First-principles data

[PBEsol] single Co adatom on the Ru_0.75Mg_0.25 top layer of Ru(0001) (remark: the added element's arrangement is assumed): energy change on exchange with a surface atom = 0.711 eV